DFT results

oxygen vacancy near the a-SiO2/a-InGaZnO4 interface (model 2) (5.3 Å into the amorphous SiO2 from interface 2, total charge 0, reaction: Si-Si + H2 → Si-H + H-Si) was studied in HISS (remark: one path at one site in one model; may include a change elsewhere in the stack; not checked against measurements), where its barrier for the forward reaction equals 1.73 eV, its activation energy of the reverse reaction equals 3.78 eV and its reaction energy equals -2.05 eV.
Within RPBE, an O vacancy near the interface of SiO2 on Si0.75Ge0.25(001) strained to Si (0.9 Å into the Si0.75Ge0.25 from interface 1, total charge 0, reaction: Si-Si + H2O → Si-OH + H-Si) (remark: one path at one site in one model; not checked against measurements) is found to have a barrier for the forward reaction of 1.08 eV, an activation energy of the reverse reaction of 1.42 eV and a reaction energy of -0.35 eV.
a Si dangling bond (three C back bonds) near the interface of SiO2 with the polar faces of 4H-SiC (0.8 Å into the 4H-SiC from interface 1, the Si face, (0001), of 4H-SiC against SiO2, total charge 0, reaction: Si• + H2O → Si-OH + H) was studied in LC-ωPBE (remark: one path at one site in one model; the released atom ends up bonded, not free; not checked against measurements), where its barrier for the forward reaction equals 1.33 eV, its activation energy of the reverse reaction equals 2.97 eV and its reaction energy equals -1.64 eV.
Within RPBE, O vacancy in the vicinity of the a-InGaZnO4/a-HfO2 interface (0.5 Å into the amorphous InGaZnO4 from interface 2, total charge 0, reaction: the O vacancy + H2 → 2 H on its cations) (remark: one path at one site in one model; the H2 is bound to the site; the start is hardly a minimum; the reactants have a lower arrangement; not checked against measurements) is found to have a barrier for the forward reaction of 0.07 eV and a reaction energy of -0.32 eV.
Within r2SCAN+rVV10, V_O close to the interface in SiO2/Si(001) model 2 (1.4 Å into the Si from interface 1, total charge 0, reaction: Si-Si + H2O → Si-OH + H-Si) (remark: one path at one site in one model; may include a change elsewhere in the stack; not checked against measurements) is found to have a barrier for the forward reaction of 1.27 eV, an activation energy of the reverse reaction of 1.33 eV and a reaction energy of -0.07 eV.
a threefold-coordinated N with a dangling bond (bonded to three Ga) near Si3N4/GaN interfaces on polar GaN faces (0.8 Å into the GaN from interface 2, the N face, (000-1), of GaN against Si3N4, total charge 0, reaction: N• + H2 → N-H + H) was studied in r2SCAN meta-GGA (remark: one path at one site in one model; the released atom ends up bonded, not free; the start is hardly a minimum; the reactants have a lower arrangement; not checked against measurements), where its barrier for the forward reaction equals 0.00 eV.
Within r2SCAN+rVV10, a regular Si-Si bond near the interface of Si4O5N2 on Si(001) (1.0 Å into the Si from interface 1, total charge 0, reaction: Si-Si + H2 → Si-H + H-Si) (remark: one path at one site in one model; not checked against measurements) is found to have a barrier for the forward reaction of 2.12 eV, an activation energy of the reverse reaction of 1.65 eV and a reaction energy of 0.47 eV.
an In DB (neighbors: 2 As, 1 O) near the HfO2/InAs(001) interface (In-terminated InAs) (0.3 Å into the InAs from interface 1, the upper cation-terminated (001) face of InAs against HfO2, total charge +1, reaction: In-H + H on an anion → bare In + H2) was studied in HISS (remark: one path at one site in one model; an end point may not be fully relaxed; not checked against measurements), where its barrier for the forward reaction equals 0.95 eV.
a trivalent silicon defect bonded to three Si atoms near the interface of HfO2/SiO2 on Si(001) (0.6 Å into the Si from interface 4, the lower (001) face of Si against SiO2, total charge 0, reaction: Si• + HF → Si-F + H) was studied in HSE06 hybrid DFT (remark: one path at one site in one model; the released atom ends up bonded, not free; the reactants have a lower arrangement; not checked against measurements), where its barrier for the forward reaction equals 1.37 eV and its reaction energy equals 0.06 eV.
Within r2SCAN meta-GGA, O vacancy in the vicinity of the a-InGaZnO4/a-Al2O3 interface (2.0 Å into the amorphous Al2O3 from interface 2, total charge +1, reaction: H in the O vacancy → the vacancy + H on a nearby anion) (remark: one path at one site in one model; an end point may not be fully relaxed; not checked against measurements) is found to have a barrier for the forward reaction of 2.79 eV, an activation energy of the reverse reaction of 0.49 eV and a reaction energy of 2.30 eV.
a regular Si-O bond near the interface of Al2O3 on Si(001) (0.0 Å into the Si from interface 1, the upper (001) face of Si against Al2O3, total charge 0, reaction: Si-O + H2O → Si-OH + H-O) was studied in r2SCAN+rVV10 (remark: one path at one site in one model; the bonds that change differ from those named; not checked against measurements), where its barrier for the forward reaction equals 2.13 eV, its activation energy of the reverse reaction equals 0.86 eV and its reaction energy equals 1.27 eV.
Within HSE06 hybrid DFT, a near-interface oxygen vacancy in the Al2O3/As-terminated In0.5Ga0.5As(001) stack (1.8 Å into the amorphous Al2O3 from interface 1, the upper As-terminated (001) face of In0.5Ga0.5As against Al2O3, total charge +1, reaction: H in the O vacancy → the vacancy + H on a nearby anion) (remark: one path at one site in one model; an end point may not be fully relaxed; may include a change elsewhere in the stack; more than one step, with one saddle converged; not checked against measurements) is found to have a barrier for the forward reaction of 1.28 eV.
a dangling bond on a Si atom with two Si-Ge bonds and one Si-O bond near the interface of a HfO2/SiO2 gate stack on Si0.75Ge0.25(001) pseudomorphically strained to Si (0.4 Å into the Si0.75Ge0.25 from interface 4, the lower (001) face of Si0.75Ge0.25 against SiO2, total charge 0, reaction: Si• + HCl → Si-Cl + H) was studied in HSE06 hybrid DFT (remark: one path at one site in one model; the released atom ends up bonded, not free; not checked against measurements), where its barrier for the forward reaction equals 0.87 eV.
ordinary Al–O bond in the vicinity of the interface of amorphous Al2O3 on amorphous InGa3Zn2O8 (1.9 Å into the amorphous Al2O3 from interface 1, total charge 0, reaction: Al-O + H2 → Al-H + H-O) was studied in r2SCAN+rVV10 (remark: one path at one site in one model; the bonds that change differ from those named; not checked against measurements), where its barrier for the forward reaction equals 0.87 eV.
an N DB with two Ga back bonds and one Al back bond near the Si3N4/Al0.25Ga0.75N interfaces on the polar faces (0.8 Å into the Al0.25Ga0.75N from interface 2, the N face, (000-1), of Al0.25Ga0.75N against Si3N4, total charge 0, reaction: N• + H2 → N-H + H) was studied in r2SCAN+rVV10 (remark: one path at one site in one model; the released atom ends up bonded, not free; more than one step, with one saddle converged; not checked against measurements), where its barrier for the forward reaction equals 0.34 eV and its activation energy of the reverse reaction equals 0.87 eV.
regular network O atom close to the interface of amorphous Al2O3 on amorphous In3GaZn2O8 (2.8 Å into the amorphous In3GaZn2O8 from interface 2, total charge +1, reaction: O-H → H on another O, sought towards the channel's middle) was studied in HSE06 hybrid DFT (remark: one path at one site in one model; not checked against measurements), where its barrier for the forward reaction equals 0.12 eV, its activation energy of the reverse reaction equals 0.19 eV and its reaction energy equals -0.06 eV.
an N dangling bond (backed by two Ga and one Al) near the interface of Al2O3 on Al0.25Ga0.75N(0001) (1.1 Å into the Al0.25Ga0.75N from interface 2, the N face, (000-1), of Al0.25Ga0.75N against Al2O3, total charge 0, reaction: N• + H2 → N-H + H) was studied in HSE06 hybrid DFT (remark: one path at one site in one model; the start was held apart, and is no minimum; a doubtful saddle; no saddle lies above both ends; not checked against measurements), where its barrier for the forward reaction equals 0.00 eV.
A Si dangling bond (backed by two Si and one Ge, a model of the Pb1 centre) near the interface of SiO2 on biaxially strained Si0.5Ge0.5(001) (in-plane lattice constant of Si) (1.0 Å into the Si0.5Ge0.5 from interface 1, total charge +1, reaction: Si-H + H in a bond of the channel → bare Si + H2) was studied in r2SCAN meta-GGA (remark: one path at one site in one model; the reactants have a lower arrangement; the same calculation in HSE06 missed its lab check), where its barrier for the forward reaction equals 0.68 eV.
Within HISS, a Ge dangling bond back-bonded to three Ge atoms near the GeO2/Ge(001) interface (0.9 Å into the Ge from interface 1, total charge -1, reaction: Ge-H + H in a bond of the channel → bare Ge + H2) (remark: one path at one site in one model; the bonds that change differ from those named; not checked against measurements) is found to have a barrier for the forward reaction of 0.67 eV, an activation energy of the reverse reaction of 1.75 eV and a reaction energy of -1.08 eV.
ordinary Hf–O bond in the vicinity of the interface of amorphous HfO2 on amorphous SiO2 (2.1 Å into the amorphous HfO2 from interface 1, total charge 0, reaction: among the atoms of Hf-O + H2O, a step that breaks Hf-O, Hf-O, Hf-O and O-H and forms Hf-O, Hf-O, Hf-O, Hf-O, Hf-O and O-H) was studied in r2SCAN+rVV10 (remark: one path at one site in one model; a more direct path may be much lower; not checked against measurements), where its barrier for the forward reaction equals 2.28 eV and its activation energy of the reverse reaction equals 0.85 eV.